Simulation summary

Crystal; Space group; System; Theory; Remark; Result
trigonal AgAuPdSn intermetallic; P3m1, No. 156; -; hybrid DFT (HSE06); -; "density of states N(E) averaged over approximately EF ± 0.2 eV 0.288 states/eV per atom; avg. Fermi velocity vF 8.006 10⁵ m/s"
BaRuP; P4/nmm; -; rVV10; -; density of states N(E) averaged over approximately EF ± 0.4 eV 0.620 states/eV per atom
orthorhombic magnesium cadmium zinc oxide (MgCdZn2O4); Pmm2, No. 25; Al_Zn defect, 1 in 8; DFT (PBEsol); doubtful; energy of substitution -3.4 eV
Rb3SbF6; R3; Sn substituting for Sb, 1 in 4; DFT (PBEsol); -; "unit-cell edge length a 6.762 angstrom; cell parameter along the c axis 15.78 angstrom; mean distance between the dopant and its 6 nearest neighbours 2.152 angstrom; atomic volume change ΔΩ/Ω0 -0.199 %"
HfAu4Ga intermetallic; -; slab cut parallel to the (100) plane, about 7 Å thick ({110} on the underlying tetragonal axes), with Pd for the outermost Au; DFT (PBEsol); -; work function φ 4.5 eV
tetragonal Mn2ZnAl intermetallic; P4/mmm, No. 123; -; r2SCAN-L; -; total magnetic moment per atom 1.4 μ_B/atom
trigonal cesium potassium cadmium antimonide (CsKCd2Sb2); P-3m1, No. 164; In_Cd defect, 1 in 8; CAM-B3LYP; doubtful: a missing or small moment may come from starting with too little spin, or none; "calculated largest gap near EF 0.521 eV; calculated gap between the highest occupied and lowest unoccupied levels 0.000 eV; net spin magnetisation per cell 0.000 μ_B; highest spin magnetic moment among all atomic sites 0.000 μ_B"
orthorhombic Sc3SiS2; Immm, No. 71; neutral H_i defect, 30-atom cell; WC; -; density of states N(E) averaged over approximately EF ± 0.4 eV 0.343 states/eV per atom
TiNi5Cu2; I4/mmm; -; DFT (r2SCAN); -; "unit-cell edge length a 3.597 angstrom; cell parameter along the c axis 13.79 angstrom"
NaCl-type AlAs; -; -; rSCAN; -; density of states N(E) averaged over approximately EF ± 0.4 eV 0.354 states/eV per atom
hexagonal Ca3PtGa3Sn2 intermetallic; P-62m, No. 189; (10-10) facet, 18.7 Å film; hybrid DFT (HSE06); -; work function φ 3.4 eV
cubic WMnRu2 intermetallic; Fm-3m, No. 225; Hf_W defect, 1 in 8; DFT (PBEsol); -; "density of states N(E) averaged over approximately EF ± 0.4 eV 0.609 states/eV per atom; spin polarisation near the Fermi level 34.34 %; net spin magnetisation per cell 35.3 μ_B; highest spin magnetic moment among all atomic sites 3.530 μ_B"
tetragonal Y3NbRu4 intermetallic; P4/mmm, No. 123; -; PET-OMat-S (machine-learned potential); -; "polycrystalline shear modulus in the Voigt-Reuss-Hill approximation 55.55 GPa; Hill-averaged Young's modulus 145.9 GPa; single-crystal elastic constant C11 256.3 GPa; single-crystal elastic constant C12 76.09 GPa; single-crystal elastic constant C13 72.47 GPa; single-crystal elastic constant C33 222.7 GPa"
YRhPdZn; F-43m; (110) surface, 9.1 Å film; DFT (r2SCAN); -; calculated energy band gap 0.0 eV
trigonal copper molybdenum nitride (CuMo15N16); P3m1, No. 156; -; r2SCAN+SOC; -; density of states N(E) averaged over approximately EF ± 0.4 eV 0.401 states/eV per atom
triclinic tungsten rhenium telluride (WReTe4); P-1, No. 2; atomically thin sheet, 1 layer; HSE06+D3(BJ); -; density of states N(E) averaged over approximately EF ± 0.2 eV 0.224 states/eV per atom
Hf2GeSiO8; Cmmm; neutral H interstitial, 24-atom cell, from the pure elements; r2SCAN+D3(BJ)-ATM; -; energy of formation 0.9 eV
monoclinic cesium tin mercury telluride (Cs2SnHg2Te4); C2/m, No. 12; (010) facet, 9.4 Å film; DFT (r2SCAN); -; calculated lowest direct bandgap 0.965 eV
hexagonal SrCaNI; P-6m2, No. 187; S_I defect (next to 6 Ca), 1 in 8; DFT (PBEsol); -; "net spin magnetisation per cell 1 μ_B; highest spin magnetic moment among all atomic sites 0.244 μ_B"
orthorhombic silver indium telluride (AgInTe2); Pna2_1, No. 33; Cd_In defect, 1 in 8; DFT (r2SCAN); -; "unit-cell edge length a 7.861 angstrom; b-axis length 9.155 angstrom; cell parameter along the c axis 7.550 angstrom; mean distance between the dopant and its 4 nearest neighbours 2.826 angstrom; atomic volume change ΔΩ/Ω0 -0.476 %"
orthorhombic Ca2GaAl intermetallic; Cmcm, No. 63; Zn_Al defect, 1 in 8; PET-OMat-S (machine-learned potential); -; energy of substitution 0.1 eV
BaCaMn2O5; P4/mmm; neutral Mn vacancy, 36-atom cell; DFT (r2SCAN); not the ground state; "density of states N(E) averaged over approximately EF ± 0.4 eV 0.129 states/eV per atom; spin polarisation near the Fermi level 99.92 %; net spin magnetisation per cell 25 μ_B; highest spin magnetic moment among all atomic sites 3.513 μ_B"
hexagonal Co2Al5 intermetallic; P6_3/mmc, No. 194; Pb_Co defect (12-fold site), 1 in 8; DFT (r2SCAN); -; "unit-cell edge length a 7.820 angstrom; cell parameter along the c axis 7.644 angstrom; mean distance between the dopant and its 12 nearest neighbours 2.831 angstrom; atomic volume change ΔΩ/Ω0 7.126 %"
U3Sb4; I-43d; Ge substituting for Sb, 12.5% Ge; DFT (PBEsol); -; calculated gap between the highest occupied and lowest unoccupied levels 0.000 eV
RbK2LaI6; R3; neutral La-on-K antisite (site 1 of 2), 30-atom cell, from the pure elements; hybrid DFT (HSE06); doubtful: it includes the strain energy of another functional's geometry; energy of formation 1.8 eV
tetragonal zirconium niobium nitride (Zr4NbN4); I4/m, No. 87; (100) facet, 7.1 Å film; hybrid DFT (HSE06); doubtful: it includes the strain energy of another functional's geometry; surface energy 2.2 J m-2
VRh2Ga; I4/mmm; (100) surface, 7.8 Å film; DFT (LDA); -; total magnetic moment per atom 0.2 μ_B/atom
trigonal Zr2N2Te; P-3m1, No. 164; neutral Te_Zr defect, 30-atom cell; DFT (r2SCAN); -; density of states N(E) averaged over approximately EF ± 0.4 eV 0.096 states/eV per atom
orthorhombic Sr3SSe2; Immm, No. 71; -; DFT (PBEsol); doubtful; conduction-band effective mass 0.38 m_e
Sr4CaO5; I4/m; (001) surface, 5.1 Å film; SCAN+rVV10; -; ionisation energy 3.7 eV
MgSc2GeO6; R3; Sb substituting for Ge, 14.3% Sb; DFT (PBEsol); -; "net spin magnetisation per cell 1 μ_B; highest spin magnetic moment among all atomic sites 0.189 μ_B"
K2MgGeSe4; -; slab cut parallel to the (100) plane, about 12 Å thick (on the ordered crystal's own axes), with Te for the outermost Se; DFT (PBEsol); -; "average nearest-neighbour interatomic distance 2.677 angstrom; thickness t measured between outermost atomic centres 11.25 angstrom; nearest-neighbour distance from a substitution site to the rest of the slab 2.579 angstrom"